DFT results

Si dangling bond with two Si and one O back bonds near the Si(001)/HfSiO4 interface, 0.6 Å into the Si from interface 2, the lower (001) face of Si against HfSiO4, Fermi level at the VBM of Si, against H2 molecules; r²SCAN (remark: one site in one model; a nearby site is lower; a lower state of another sort isn't counted; not checked against measurements); formation energy from the H-passivated site (charge -1) 2.06 eV
Si dangling bond (backed by two N and one O) near the interface of SiO2 on Si3N4, 0.7 Å into the amorphous Si3N4 from interface 2, Fermi level at the VBM of amorphous Si3N4, against H2 molecules; HISS (remark: one site in one model; not checked against measurements); formation energy from the H-passivated site (charge 0) 1.85 eV; formation energy from the H-passivated site (charge -1) 4.87 eV
Si2=N• dangling bond near the Si3N4/polar GaN interfaces, 3.4 Å into the amorphous Si3N4 from interface 2, the N face, (000-1), of GaN against Si3N4, Fermi level at the VBM of GaN, against H2 molecules; HSE (remark: one site in one model; the defect moves or rebonds away from this site; not checked against measurements); formation energy from the H-passivated site (charge +1) 0.99 eV
SiO2 on Si0.75Ge0.25(110) strained to Si, Si dangling bond (backed by three Si, a centre of the Pb family) near the interface, 1.0 Å into the Si0.75Ge0.25 from interface 1, Fermi level at the VBM of Si0.75Ge0.25, against H2 molecules; r²SCAN (remark: one site in one model; not checked against measurements); formation energy from the H-passivated site (charge +1) 1.43 eV; formation energy from the H-passivated site (charge 0) 1.11 eV; formation energy from the H-passivated site (charge -1) 1.51 eV